At the DFT-LDA level, CsKNa2C4 (Pmm2) shows an energy of mixing from KNaC2 and CsNaC2 in the Pmmn structure of 20.08 meV/atom.